{"formula": "europium magnesium silicide (EuMg2Si2)", "sg": "Fmmm, orthorhombic", "xc": "GGA-PBEsol", "density of electronic states g(E) within roughly 0.4 eV on either side of the Fermi level [states/eV per atom]": 1.248, "spin polarisation in the vicinity of the Fermi level [%]": 70.23, "maximum site-projected spin moment [μB]": 6.542}
{"formula": "VNi2Zn", "sg": "P4/mmm", "case": "(110) surface, 3.6 Å film", "xc": "r2SCAN+rVV10", "E_vac − E_F [eV]": 4.52}
{"formula": "iron cobalt rhodium arsenide (FeCo3Rh4As8)", "sg": "Cm, monoclinic", "xc": "r²SCAN", "atomic volume [Å³ per atom]": 14.4}
{"formula": "V-W-Mo-Ru compound VWMoRu", "sg": "F-43m, cubic", "case": "(110) facet, film thickness 4.3 Å", "xc": "r²SCAN", "surface energy per unit area [J m⁻²]": 2.76}
{"formula": "ordered Hf0.5Zr0.5TaSi (100) surface", "sg": "I4mm, tetragonal", "case": "film thickness 3.8 Å", "xc": "r²SCAN", "mean nearest-neighbor separation [Å]": 2.625, "slab thickness between the outermost nuclei [Å]": 1.987, "minimum distance between any two atoms [Å]": 2.607}
{"formula": "ordered Ga0.125Al0.875As", "sg": "Amm2, orthorhombic", "case": "neutral As-on-Al antisite defect (site 1 of 4), periodic cell with 64 atoms", "xc": "DD-r2SCANH", "remark": "doubtful", "theoretical maximum gap around the Fermi energy [eV]": 1.137}
{"formula": "B19 RhMo", "xc": "r²SCAN", "density of electronic states g(E) within roughly 0.2 eV on either side of the Fermi level [states/eV per atom]": 0.771, "average v_F [10⁵ m/s]": 5.245}
{"formula": "InGaSe3", "sg": "C2/m", "case": "neutral Se vacancy (4-fold site), 30-atom cell", "xc": "HLE16", "theoretical maximum gap around the Fermi energy [eV]": 1.233, "theoretical HOMO-LUMO gap [eV]": 1.233}